First-principles data

free-standing ZrO2 slab (parent phase: monoclinic P21/c, orientation: (111), cation layers: 6), bare film, 1 Zr replaced by Al with 1 H at interstitial sites per 49 Å², dopants in the first cation layer
functional: r2SCAN on r2SCAN+rVV10 geometries
remark: the same calculation in r2SCAN+rVV10 missed its lab check; includes a lasting rearrangement of the host
segregation energy from the film's middle (negative if favorable): -0.932 eV per Al